First-principles data

compound, space group, functional, ⟨q_Bader⟩(Sr) [e], ⟨q_Bader⟩(Ag) [e], ⟨q_Bader⟩(Zn) [e], ⟨q_Bader⟩(In) [e]
Sr2Ag3ZnIn4, P-4m2, r2SCAN, 1.41, -0.72, -0.25, -0.11